Calculated properties

Sn3Si7 (space group I-4m2), uniaxial strain ε = +1.5% along [110] / SevenNet-l3i5 (machine-learned potential) (remark: without LO-TO splitting) / ω_max(Γ) 424 cm^-1
HgZn2Te3 (space group P3m1), +2.4% [1-100]/[11-20] shear strain / DFT (r2SCAN) (remark: without LO-TO splitting) / ω_max(Γ) 184 cm^-1
L12 Fe3Ge, +1.6% biaxial (001) strain at constant perpendicular cell length / hybrid DFT (HSE06) (remark: without LO-TO splitting) / ω_max(Γ) 279 cm^-1
LaRu2Cu2C (space group P4/mmm) / DFT (PBEsol) (remark: without LO-TO splitting) / ω_max(Γ) 497 cm^-1
InAl2As2P (space group Pm) / SevenNet-0+D3(BJ) (machine-learned potential) (remark: without LO-TO splitting) / ω_max(Γ) 416 cm^-1
chalcopyrite beryllium silicon nitride (space group I-42d) / DFT (PBEsol) (remark: without LO-TO splitting) / ω_max(Γ) 880 cm^-1
La4C3 (space group I-43d) / SevenNet-l3i5 (machine-learned potential) (remark: without LO-TO splitting) / ω_max(Γ) 370 cm^-1
HfAl2Si (space group I4/mmm) / hybrid DFT (HSE06) (remark: without LO-TO splitting) / ω_max(Γ) 342 cm^-1
BaRhSi3 (space group I4mm) / DFT (PBEsol) (remark: without LO-TO splitting) / ω_max(Γ) 322 cm^-1
Au2AgZn (space group Pm) / PET-OMAD-S (machine-learned potential) (remark: without LO-TO splitting) / ω_max(Γ) 195 cm^-1
ZnPb2HgS4 (space group P-42m) / DFT-LDA (remark: without LO-TO splitting) / ω_max(Γ) 297 cm^-1
Sc2PBi (space group P63/mmc), +1.5% equibiaxial strain in (11-20) / DFT (PBEsol) (remark: without LO-TO splitting) / ω_max(Γ) 347 cm^-1